DFT results

| crystal | system | functional | remark | reaction energy of the ligand's uptake [eV] |
|---|---|---|---|---|
| fivefold site of ScF₃(100) | reaction Sc(OH)2* + F* + H2O(g) → Sc(OH)3* + HF(g) at a top Sc atom (originally bonded to 5 F), A = 1.62 nm² per surface cell | rev-vdW-DF2//r2SCAN+rVV10 | not checked against measurements; includes a rearrangement of the surface | 0.58 |
| SnF4(001) | reaction Sn(NH2)3* + F* + NH3(g) → Sn(NH2)4* + HF(g) at a top Sn atom (originally bonded to 6 F), 1.65 nm² cell | ωB97M-V//r2SCAN+rVV10 | not checked against measurements; a state may be metastable | 0.08 |